Within rev-vdW-DF2, the band of the bend of CH bonded to three C (the higher in wavenumber of 2 such; 24 modes per cell) on diamond(100)-(2×1), with one H on each dimer atom (1.0 nm² cell) (remark: not checked against measurements) is found to have a per-cell infrared absorption intensity for light polarized normal to the surface of 0.0 km/mol.
Within rev-vdW-DF2, the net deposition reaction Rh(CH2CHCH2)3 (g) + 3 AlH(CH3)2 (g) -> RhAl (s) + 2 Al(CH3)3 (g) + 3 CH3CHCH2 (g) (remark: this method missed its lab check, putting depositions too far uphill) is found to have an electronic reaction energy ΔEr of -5.44 eV, a Gibbs reaction energy at 200 °C, all gases at 1 bar each of -5.96 eV, a Gibbs reaction energy at 300 °C, all gases at 1 bar each of -6.13 eV and a Gibbs reaction energy at 400 °C, all gases at 1 bar each of -6.29 eV.
An O atom (bonded to 3 In; 3.48 Å from the defect) at an O vacancy holding one H (charge +1; as H on metal; the missing O was bonded to 2 In and 1 Ga; nearest metals Ga at 1.8 Å, In at 2.6 Å, In at 2.6 Å, Ga at 2.9 Å and In at 3.6 Å) in In-Ga-O in the amorphous phase (In:Ga at. ratio 3:1) was studied in r2SCAN meta-GGA (remark: such values missed their lab check; a learned potential made the glass), where its C_Q(¹⁷O) equals 5.47 MHz and its quadrupolar asymmetry equals 0.54.
Within HSE06 hybrid DFT, Cr substituting for Hf (Cr_Hf) in monoclinic hafnia (space group P21/c) (charge -1, spin 3/2, about C1 symmetry, nucleus: O with 1 Cr at 2.09 Å and 3 Hf at 2.13 to 2.24 Å, 2.09 Å from the atom with the most spin) is found to have a PAW-sphere p spin population of the atom of -0.007 electrons.
SiHBr3 on the Si-terminated (10-12) surface of NbSi2 was studied in detailed balance with unit sticking on rev-vdW-DF2 (remark: this method missed its lab check on binding energies; some starts fell apart, so it may be short-lived), where its log10 of the rate constant for desorption in s⁻¹ at 200 °C equals 12.1, its log10 of the rate constant for desorption in s⁻¹ at 300 °C equals 12.8 and its log10 of the rate constant for desorption in s⁻¹ at 400 °C equals 13.3.
The reaction MoO2Cl2 → MoO2Cl* + Cl* at a full inhibitor layer of dichlorodimethylsilane (bound by SiMe2Cl2 → SiC2H6* + 2 Cl*; 2.0 per nm²), less one molecule per cell, on W (110), bare (1.48 nm² cell) was studied in r²SCAN+rVV10 (remark: not checked against measurements), where its reaction energy with the products still adsorbed, referenced to the separated reactants equals -4.54 eV.
Within rev-vdW-DF2, the band of the antisymmetric Si-C stretch of CH3 bonded to Ru and Si (one mode per cell) at the reacting site before the step Cl* + SiMe3* → SiMe3Cl (earlier: SiMe3Cl dissociates at its bond to Cl) on bare Ru(0001) (1.0 nm² cell) (remark: such values missed their lab check in r2SCAN+rVV10) is found to have an ω_harm of 607 cm^-1.
Within r2SCAN meta-GGA, the P–vacancy complex in cubic rhodium metal (space group Fm-3m) (P next to 12 Rh) (remark: it has a very soft mode at the vacancy, so its vibrations are rough) is found to have a smallest ħω of the three localized P modes in a rigid host lattice of 5 meV, a P vibrational energy ħω (middle of three modes, frozen host lattice) of 5 meV and an energy of the highest of the three local vibrational modes of P in a frozen host lattice of 5 meV.
Within PBE0-D3(BJ)//ωB97X-D3(BJ), the reactant complex of the gas-phase ligand exchange SiH3N(CH3)2 + AlI3 → SiH3I + Al(N(CH3)2)I2 (singlet) (remark: not checked against measurements) is found to have an enthalpy minus the summed enthalpies of the isolated reactants, all at 298 K of -143.8 kJ mol⁻¹.
Within DD-r²SCAN + one-dimensional multiphonon theory with HSE06 coupling, a C interstitial defect (C_i) in zinc-blende SiGe (space group F-43m) (an ordered alloy, net spin 0 μB at charge 0 and 1 μB at charge -1) (remark: from an extrapolated curve; other routes probably dominate; such values missed their lab check badly, and real capture can be far faster) is found to have a σp(T = 300 K) for direct multiphonon capture of a hole at a defect of charge -1 of 8.8e-23 cm².
gaseous AlCl(NCO) (name: chloro(isocyanato)aluminium) was studied in ωB97M-V//ωB97X-D3(BJ), where its weight of Al-centered 3s orbitals in the relaxed anion's excess-electron orbital equals 55 %, its weight of Al-centered 3p orbitals in the relaxed anion's excess-electron orbital equals 21 %, its weight of Cl-centered 3p orbitals in the relaxed anion's excess-electron orbital equals 12 %, its residual weight of the relaxed anion's extra-electron orbital after projecting out the occupied free-atom shells equals 5 % and its √⟨r²⟩ of the excess-electron orbital at the anion's equilibrium structure equals 2.0 angstrom.
Within r2SCAN meta-GGA, an O atom (bonded to 4 Ga; 3.82 Å from the defect) at interstitial H (charge -1; as a hydroxyl; nearest metals Ga at 2.3 Å, Ga at 2.5 Å, Ga at 2.6 Å, Ga at 2.9 Å and Ga at 3.2 Å) in Ga2O3 in the amorphous state (remark: not checked against measurements; a learned potential made the glass; metals trap two of the electrons, and in HSE06 such forms are almost never as stable as charge +1; includes a lasting rearrangement of the glass; without the cell's charged background, about 0.2 eV higher per unit of positive charge; with the core hole its sign may differ) is found to have an initial-state contribution to the O 1s binding energy shift from the average over O atoms in the defect-free film of 0.40 eV and a ΔEB(O 1s, initial state) with respect to the same site in the defect-free cell of -0.01 eV.